r2SCAN meta-GGA gives an AgCu3(110) slab (space group No. 123) (d_slab = 3.8 Å) a γ_surf of 1.42 J m⁻².

HSE06+D3 predicts that an isolated sheet of LiCdI3 (space group No. 12) (1-layer-thick film) has a mean nearest-neighbour distance of 2.806 Å, a height difference Δz between the highest and lowest atoms of 10.14 Å, a unit-cell parameter a of 4.323 Å and a b-axis length of 14.58 Å.

DFT-LDA gives As substituting for Se in RbFeSe2 (space group C2/c) (1 in 16) (remark: doubtful: it includes the strain energy of another functional's geometry) a substitutional energy of 1.73 eV.

HSE12s predicts that an isolated sheet of VSn2Se6 (space group No. 148) (1-layer-thick film) (remark: not the ground state; doubtful) has a calculated band-gap energy of 0.00 eV.

DFT (PBEsol) gives a neutral Y interstitial in Y2PTe (space group R-3m) (28-atom cell) a density of states within about 0.4 eV of the Fermi energy of 0.405 states/eV per atom.

mBEEF gives a neutral vacant Zn site in ordered Mg0.4Cd0.4Zn0.2Te (space group No. 119) (50-atom simulation cell) (remark: doubtful) a cell spin magnetic moment of 1.917 μB.

optB88-vdW predicts that In4Al5GaAs8Bi2 (space group C2) (remark: doubtful: it includes the strain energy of another functional's geometry) has a mixing energy relative to In2Al3As4Bi and In2Ga3As4Bi in the I-4m2 structure of -2.115 meV/atom.

MACE-MPA-0 (machine-learned potential) predicts that Zr-site Bi in a sheet of ZrNbSe4 (1 out of 6) has a substitutional energy of 3.72 eV.

rVV10 predicts that a neutral vacant Zr site (13-fold site) in Zr4RuPd (space group No. 123) (24-atom simulation cell) has a density of states within about 0.4 eV of the Fermi energy of 1.032 states/eV per atom.

DFT-LDA gives a ScAgSe2(10-10) slab (space group No. 164) (d_slab = 6.7 Å) an IP of 5.77 eV.

r2SCAN+SOC predicts that a LaPdAuAg(11-20) slab (space group No. 160) (d_slab = 6.9 Å) has a work function φ of 3.82 eV.

PET-OMat-S (machine-learned potential) gives Ba2UNiO6 (space group No. 225) a bulk modulus K of 111 GPa.

SOGGA predicts that Cu8In (space group I4/mmm) has a cell volume per atom of 12.2 Å^3/atom.

PBEsol+SOC predicts that Al-site Hf in C11b Cr2Al (space group No. 139) (1 out of 9) has a density of states within about 0.4 eV of the Fermi energy of 0.782 states/eV per atom.

DFT (PBEsol) predicts that ThNpO2Se2 (space group No. 74) has a cell volume per atom of 17.8 Å^3/atom.

DFT (PBEsol) gives MgZr (space group No. 129) a formation energy of -0.02 eV/atom.